{"compound": "Ag₄InSc₅", "space_group": "P4/mmm, No. 123", "method": "r2SCAN meta-GGA", "stiffness coefficient c11 [GPa]": 114, "stiffness coefficient c12 [GPa]": 68.2, "stiffness coefficient c13 [GPa]": 74.1, "stiffness coefficient c33 [GPa]": 109, "stiffness coefficient c44 [GPa]": 52.4, "stiffness coefficient c66 [GPa]": 50.6}
{"compound": "Sc6CSe5", "space_group": "C2/m", "method": "r2SCAN meta-GGA", "stiffness coefficient c46 [GPa]": 8.1}
{"compound": "HfGe(BO3)2", "space_group": "R-3", "method": "r2SCAN meta-GGA", "stiffness coefficient c11 [GPa]": 268, "stiffness coefficient c12 [GPa]": 92.7, "stiffness coefficient c13 [GPa]": 89.5, "stiffness coefficient c33 [GPa]": 142, "stiffness coefficient c44 [GPa]": 42.1, "stiffness coefficient c14 [GPa]": 16.7}
{"compound": "NbCoP", "space_group": "Pnma", "method": "r2SCAN meta-GGA", "stiffness coefficient c11 [GPa]": 409, "stiffness coefficient c12 [GPa]": 183, "stiffness coefficient c13 [GPa]": 149, "stiffness coefficient c22 [GPa]": 385, "stiffness coefficient c23 [GPa]": 183, "stiffness coefficient c33 [GPa]": 398}
{"compound": "BaSrNi4Si2", "space_group": "P-6m2", "method": "r2SCAN meta-GGA", "stiffness coefficient c11 [GPa]": 184, "stiffness coefficient c12 [GPa]": 71.8, "stiffness coefficient c13 [GPa]": 33.9, "stiffness coefficient c33 [GPa]": 127, "stiffness coefficient c44 [GPa]": 13.9}
{"compound": "wolframite InO₄Ta", "method": "r2SCAN meta-GGA", "stiffness coefficient c46 [GPa]": -10.9}
{"compound": "Ti3VGa2N2", "space_group": "P3m1", "method": "r2SCAN meta-GGA", "stiffness coefficient c11 [GPa]": 325, "stiffness coefficient c12 [GPa]": 80.5, "stiffness coefficient c13 [GPa]": 102, "stiffness coefficient c33 [GPa]": 312, "stiffness coefficient c44 [GPa]": 134, "stiffness coefficient c14 [GPa]": 2.9}
{"compound": "CuSe₄V₂", "space_group": "Pm, No. 6", "method": "r2SCAN meta-GGA", "stiffness coefficient c44 [GPa]": 21.6, "stiffness coefficient c55 [GPa]": 20.1, "stiffness coefficient c66 [GPa]": 38.4, "stiffness coefficient c15 [GPa]": 1.9, "stiffness coefficient c25 [GPa]": -3.4, "stiffness coefficient c35 [GPa]": 0.0}
{"compound": "Fr₂Nb₂O₇Ra", "space_group": "C2/m, No. 12", "method": "r2SCAN meta-GGA", "stiffness coefficient c46 [GPa]": -1.0}
{"compound": "Au₃C₆KN₆Ni", "space_group": "P312, No. 149", "method": "r2SCAN meta-GGA", "stiffness coefficient c11 [GPa]": 36.6, "stiffness coefficient c12 [GPa]": 20.6, "stiffness coefficient c13 [GPa]": 56.2, "stiffness coefficient c33 [GPa]": 157, "stiffness coefficient c44 [GPa]": 29.8, "stiffness coefficient c15 [GPa]": 11.7}
{"compound": "Mn2CrSbO6", "space_group": "P21/c", "method": "r2SCAN+U", "stiffness coefficient c11 [GPa]": 310, "stiffness coefficient c12 [GPa]": 152, "stiffness coefficient c13 [GPa]": 112, "stiffness coefficient c22 [GPa]": 350, "stiffness coefficient c23 [GPa]": 117, "stiffness coefficient c33 [GPa]": 326}
{"compound": "GeK₂Se₄", "space_group": "P2₁/c, No. 14", "method": "r2SCAN+rVV10", "stiffness coefficient c44 [GPa]": 13.7, "stiffness coefficient c55 [GPa]": 8.0, "stiffness coefficient c66 [GPa]": 7.7, "stiffness coefficient c15 [GPa]": -1.9, "stiffness coefficient c25 [GPa]": 4.4, "stiffness coefficient c35 [GPa]": -2.8}
{"compound": "C₈H₁₂N₁₂", "space_group": "P2₁/c, No. 14", "method": "r2SCAN+rVV10", "stiffness coefficient c44 [GPa]": 6.4, "stiffness coefficient c55 [GPa]": 8.8, "stiffness coefficient c66 [GPa]": 11.0, "stiffness coefficient c15 [GPa]": 1.9, "stiffness coefficient c25 [GPa]": -2.5, "stiffness coefficient c35 [GPa]": 1.0}
{"compound": "Mn₂Pt₉Rh", "space_group": "P4/mmm, No. 123", "method": "r2SCAN meta-GGA", "stiffness coefficient c11 [GPa]": 328, "stiffness coefficient c12 [GPa]": 194, "stiffness coefficient c13 [GPa]": 191, "stiffness coefficient c33 [GPa]": 326, "stiffness coefficient c44 [GPa]": 110, "stiffness coefficient c66 [GPa]": 108}
{"compound": "NiFeV4O12", "space_group": "C2", "method": "r2SCAN+U", "stiffness coefficient c44 [GPa]": 23.7, "stiffness coefficient c55 [GPa]": 33.7, "stiffness coefficient c66 [GPa]": 30.4, "stiffness coefficient c15 [GPa]": -1.6, "stiffness coefficient c25 [GPa]": -6.9, "stiffness coefficient c35 [GPa]": -0.7}
{"compound": "MnO₂₄P₆V₃", "space_group": "P1, No. 1", "method": "r2SCAN+U", "stiffness coefficient c11 [GPa]": 147, "stiffness coefficient c12 [GPa]": 14.8, "stiffness coefficient c13 [GPa]": 46.5, "stiffness coefficient c22 [GPa]": 144, "stiffness coefficient c23 [GPa]": 45.4, "stiffness coefficient c33 [GPa]": 97.2}
{"compound": "Ca₂LaSi₄Zn₄", "space_group": "Immm, No. 71", "method": "r2SCAN meta-GGA", "stiffness coefficient c11 [GPa]": 160, "stiffness coefficient c12 [GPa]": 37.8, "stiffness coefficient c13 [GPa]": 43.5, "stiffness coefficient c22 [GPa]": 116, "stiffness coefficient c23 [GPa]": 38.0, "stiffness coefficient c33 [GPa]": 161}
{"compound": "defect chalcopyrite Ga₂MnSe₄", "method": "r2SCAN meta-GGA", "stiffness coefficient c11 [GPa]": 55.6, "stiffness coefficient c12 [GPa]": 25.5, "stiffness coefficient c13 [GPa]": 32.7, "stiffness coefficient c33 [GPa]": 59.3, "stiffness coefficient c44 [GPa]": 31.6, "stiffness coefficient c66 [GPa]": 26.5}
{"compound": "GeN₂OSi", "space_group": "Cm, No. 8", "method": "r2SCAN meta-GGA", "stiffness coefficient c44 [GPa]": 49.4, "stiffness coefficient c55 [GPa]": 121, "stiffness coefficient c66 [GPa]": 63.7, "stiffness coefficient c15 [GPa]": -1.8, "stiffness coefficient c25 [GPa]": 2.2, "stiffness coefficient c35 [GPa]": 0.9}
{"compound": "Ca₂GeNi₄Si", "space_group": "P3̄m1, No. 164", "method": "r2SCAN meta-GGA", "stiffness coefficient c11 [GPa]": 216, "stiffness coefficient c12 [GPa]": 82.9, "stiffness coefficient c13 [GPa]": 27.2, "stiffness coefficient c33 [GPa]": 118, "stiffness coefficient c44 [GPa]": 21.1, "stiffness coefficient c14 [GPa]": 0.7}
{"compound": "Ba2BiCu4O8", "space_group": "Cmmm", "method": "r2SCAN meta-GGA", "stiffness coefficient c44 [GPa]": 17.5, "stiffness coefficient c55 [GPa]": 73.0, "stiffness coefficient c66 [GPa]": 59.1}
{"compound": "F₅Ge₂O", "space_group": "C2/m, No. 12", "method": "r2SCAN meta-GGA", "stiffness coefficient c46 [GPa]": 1.6}
{"compound": "Ti3CAs", "space_group": "Cmcm", "method": "r2SCAN meta-GGA", "stiffness coefficient c11 [GPa]": 327, "stiffness coefficient c12 [GPa]": 105, "stiffness coefficient c13 [GPa]": 101, "stiffness coefficient c22 [GPa]": 233, "stiffness coefficient c23 [GPa]": 125, "stiffness coefficient c33 [GPa]": 357}
{"compound": "Mn3CrO6", "space_group": "R-3", "method": "r2SCAN+U", "stiffness coefficient c15 [GPa]": -6.6}
{"compound": "Al₂CaO₄", "space_group": "P6₃, No. 173", "method": "r2SCAN meta-GGA", "stiffness coefficient c11 [GPa]": 176, "stiffness coefficient c12 [GPa]": 83.4, "stiffness coefficient c13 [GPa]": 40.1, "stiffness coefficient c33 [GPa]": 116, "stiffness coefficient c44 [GPa]": 43.1}
{"compound": "Mn₂O₂₄P₆TiV₃", "space_group": "P1, No. 1", "method": "r2SCAN+U", "stiffness coefficient c45 [GPa]": 1.6, "stiffness coefficient c46 [GPa]": -3.5, "stiffness coefficient c56 [GPa]": -3.6}
{"compound": "HfPd₄Pt₄", "space_group": "I4/mmm, No. 139", "method": "r2SCAN meta-GGA", "stiffness coefficient c11 [GPa]": 338, "stiffness coefficient c12 [GPa]": 128, "stiffness coefficient c13 [GPa]": 187, "stiffness coefficient c33 [GPa]": 279, "stiffness coefficient c44 [GPa]": 92.9, "stiffness coefficient c66 [GPa]": 39.6}
{"compound": "Au₂Mg₃Y₂", "space_group": "C2/m, No. 12", "method": "r2SCAN meta-GGA", "stiffness coefficient c46 [GPa]": -2.7}
{"compound": "BCuF₅", "space_group": "P4/n, No. 85", "method": "r2SCAN meta-GGA", "stiffness coefficient c16 [GPa]": 1.5}
{"compound": "Al₂Ga₅", "space_group": "C2/c, No. 15", "method": "r2SCAN meta-GGA", "stiffness coefficient c46 [GPa]": -5.8}
{"compound": "Sr2CaWO6", "space_group": "Fm-3m", "method": "r2SCAN meta-GGA", "stiffness coefficient c11 [GPa]": 274, "stiffness coefficient c12 [GPa]": 56.2, "stiffness coefficient c44 [GPa]": 32.9}
{"compound": "Ba₂MoN₃", "space_group": "P1̄, No. 2", "method": "r2SCAN meta-GGA", "stiffness coefficient c45 [GPa]": -0.5, "stiffness coefficient c46 [GPa]": -0.4, "stiffness coefficient c56 [GPa]": -4.1}